First-principles data

Within DFT-LDA, the 8-formula-unit BaTiO3 perovskite supercell with 3 La substituted for Ba and 3 Al for Ti (one quasi-random cell, stress-free, space group Cm, pseudocubic axes a ≤ b ≤ c) (remark: the same calculation in r2SCAN+rVV10 missed its lab check; the cell is polar, so this may be a frozen ferroelectric's response) is found to have a soft-mode frequency along a of 158 cm-1, a soft-mode frequency along b of 65 cm-1, a soft-mode frequency along c of 65 cm-1, a soft-mode share of the ionic permittivity along a of 0.42, a soft-mode share of the ionic permittivity along b of 0.14 and a soft-mode share of the ionic permittivity along c of 0.14. the reaction Al(CH3)3* → Al(CH3)2* + CH3* on Ru(0001) precovered with 2.5 acac per nm² (1.59 nm² cell, acac: acetylacetonate) was studied in RPBE//rev-vdW-DF2 (remark: the barrier may be too low, as DFT didn't follow the whole path; any barrier to entering the layer is left out; the saddle is mainly another motion than the bond's breaking), where its energy of the transition state relative to the gas-phase reactant equals 0.28 eV. the pre-reactive complex of WOF4 and HF in their gas-phase addition to form W(OH)F5 (singlet) was studied in PW6B95-D3(BJ)//ωB97X-D3(BJ) (remark: not checked against measurements), where its enthalpy at 298 K relative to the separated reactants equals -35.2 kJ/mol. The reaction N-AlMe(OiPr)* + N2H4 → N-Al(OiPr)(NHNH2)* + CH4 (co-reactant's ligand exchange; following N-H* + AlMe2(OiPr) → N-AlMe(OiPr)* + CH4; the grafted Al is bonded to one N and two NH2 of the surface) on β-Si3N4(0001) with 6.0 NH2 and 6.0 NH per nm² (1.50 nm² cell) was studied in transition-state theory on HSE06-D3(BJ)//r2SCAN+rVV10 with a ωB97M-V cluster correction (remark: r2SCAN+rVV10 missed its lab check on barriers; a lower path may exist), where its log10 of the rate of crossing the barrier in s⁻¹ (from the gas at 1 Torr, per free site, 100 °C) equals -9.6, its log10 of the rate of crossing the barrier in s⁻¹ (from the gas at 1 Torr, per free site, 200 °C) equals -6.9, its log10 of the rate of crossing the barrier in s⁻¹ (from the gas at 1 Torr, per free site, 300 °C) equals -5.1, its log10 of the rate of crossing the barrier in s⁻¹ (from the gas at 1 Torr, per free site, 400 °C) equals -3.8, its log10 of the rate constant of crossing the barrier in s⁻¹ (from the adsorbed state, 100 °C) equals -5.3 and its log10 of the rate constant of crossing the barrier in s⁻¹ (from the adsorbed state, 200 °C) equals -1.3. a bilayer of GaSe-type Ga2SSe (S-Ga-Ga-Se from the bottom) on GaS in AbbA BaaB stacking (sites lettered from the bottom, anions in capitals, strained to a common lattice) was studied in rev-vdW-DF2 (remark: not checked against measurements; sensitive to the choice of valence shells), where its interlayer spacing between the facing atomic planes equals 3.148 Å. a stack of α-In2Se3-type In2S3 (fourfold side down), α-In2Se3-type In2S3 (fourfold side up) and α-In2Se3-type In2S3 (fourfold side down) (bottom to top) in AbBcA BcAaB AbBcA stacking (sites lettered from the bottom, anions in capitals) was studied in optB86b-vdW (remark: not checked against measurements; this method probably binds layers somewhat too strongly), where its interlayer binding energy (per interface) equals 19.47 meV/Å². Within r2SCAN + T-matrix, a Fe interstitial in cubic boron arsenide [F-43m, #216] (neutral, 2 unpaired electrons) (remark: not checked against measurements; leaves out scattering by the defect's spin or reorientation) is found to have a lowest resonant phonon-scattering frequency (sharp or broad, from the scattering phase shifts) of 4.9 THz. Within LDA + Kubo-Greenwood on PBEsol geometries, Ti36Al54N10 as a non-crystalline solid (melt-quenched, atoms at rest) (remark: the same calculation in r2SCAN missed its lab check on glasses; a learned potential made the glass) is found to have a residual resistivity of 177 μΩ cm. layered hexagonal (held flat) AlN with Be on 4.17% of the cation sites and Sn on 4.17% of the cation sites (stress-free, one quasi-random Al44Be2Sn2N48 cell) was studied in r2SCAN+rVV10, where its mean Bader charge of Al equals 2.53 e, its mean Bader charge of Be equals 1.75 e, its mean Bader charge of Sn equals 2.21 e and its mean Bader charge of N equals -2.48 e. the reaction Rh(MeCp)(chd)* → Rh(MeCp)* + chd* on Rh(111) precovered with 1.3 (MeCp) per nm² (1.57 nm² cell, chd: 1,3-cyclohexadiene) was studied in r2SCAN+rVV10//rev-vdW-DF2 (remark: the same calculation in rev-vdW-DF2 missed its lab check on clean surfaces' barriers; the barrier may be too high, as the path starts above the reactants' lowest state; the energy of spin polarization is rev-vdW-DF2's; the saddle is mainly another motion than the bond's breaking; the slab's lower magnetic state isn't used), where its activation barrier from the adsorbed reactant equals 1.39 eV and its energy of the transition state relative to the gas-phase reactant equals 0.06 eV. a single Ir adatom at an A step (with a square microfacet) of Pd(111) was studied in transition-state theory on r2SCAN+rVV10 with PBEsol's prefactor (remark: this method missed its lab check on barriers; the adatom is metastable, as it's lower once it enters or rearranges the surface; functionals disagree on its spin; the slab's magnetism may be an artefact), where its rate per path of descending the step by a hop (25 °C) equals 1.1 s⁻¹, its rate per path of descending the step by a hop (100 °C) equals 320 s⁻¹, its rate per path of descending the step by a hop (250 °C) equals 210000 s⁻¹ and its rate per path of descending the step by a hop (400 °C) equals 7.5e+06 s⁻¹. the decomposition of CH3CH(CH3)OH* to CH3CH(CH2)OH* + H* over Mo(110) in the presence of coadsorbed cyclopentadienyl (Cp) at 2.3 nm⁻² (1.75 nm² cell) was studied in RPBE//rev-vdW-DF2 (remark: the reactant is unbound in this method, so this means little), where its activation barrier from the adsorbed reactant equals 0.88 eV. gaseous HfF (name: hafnium monofluoride) was studied in binary-encounter-Bethe (BEB) theory on G0W0 levels//ωB97X-D3(BJ) (remark: not checked against measurements), where its total electron-impact ionization cross section at 50 eV equals 7.28 Å², its total electron-impact ionization cross section at 70 eV equals 7.25 Å², its total electron-impact ionization cross section at 100 eV equals 6.83 Å², its total electron-impact ionization cross section at 200 eV equals 5.33 Å², its total electron-impact ionization cross section at 500 eV equals 3.15 Å² and its total electron-impact ionization cross section at 1000 eV equals 1.92 Å². Within r2SCAN+rVV10, the etch step CH3F(g) → CH3 (on 3 Nb) + F (on 3 Nb) (CH3F breaking its C-F bond) on bare Nb(110) surface (1.23 nm² cell) (remark: not checked against measurements) is found to have an activation barrier (from the adsorbed state) of 0.39 eV, a transition-state energy (relative to the separated reactants) of -0.04 eV, a reverse barrier of 3.82 eV and an overall barrier (largest rise from any state to a later one) of 0.39 eV. Within r2SCAN ΔSCF, a metal with a share of the trapped electrons at an O vacancy holding one H (charge -1; with two electrons trapped on metals) in amorphous In-Ga-Zn oxide (In:Ga:Zn = 3:1:2) (remark: not checked against measurements; a learned potential made the glass; without the cell's charged background, about 0.2 eV higher per unit of positive charge; most sites may ionize in a larger cell; some sites aren't minima in HSE06; some sites include a lasting rearrangement of the glass; most sites are probably less stable than at charge +1) is found to have a core-level In 3d binding-energy shift (relative to its element's mean in the defect-free film, mean over 28 sites where that is In) of -0.46 eV, a core-level In 3d binding-energy shift (relative to its element's mean in the defect-free film, lowest of 28 sites where that is In) of -1.23 eV, a core-level In 3d binding-energy shift (relative to its element's mean in the defect-free film, highest of 28 sites where that is In) of 0.14 eV, a core-level In 3d binding-energy shift (relative to its element's mean in the defect-free film, mean over the 10 sites where it's bonded to 3 O) of -0.52 eV, a core-level In 3d binding-energy shift (relative to its element's mean in the defect-free film, mean over the 6 sites where it's bonded to 4 O) of -0.37 eV and a core-level In 3d binding-energy shift (relative to its element's mean in the defect-free film, mean over the 4 sites where it's bonded to 4 O and 1 H) of -0.63 eV. A Cl atom (in BCl2; bonded to B; one of 2 alike) of reacted BCl3 (split into BCl2 (on C) and Cl (on C)) on bare diamond(100), with symmetric dimers (2×1) (coverage 0.99 per nm²) was studied in r2SCAN ΔSCF on r2SCAN+rVV10 geometries (remark: not checked against measurements; other products may be lower), where its core-level Cl 2p3/2 binding-energy shift (relative to Cl bonded to B in gaseous BCl3) equals -1.33 eV, its initial-state part of the Cl 2p3/2 shift (relative to Cl bonded to B in gaseous BCl3) equals 0.32 eV and its final-state (screening) part of the Cl 2p3/2 shift (relative to Cl bonded to B in gaseous BCl3) equals -1.65 eV.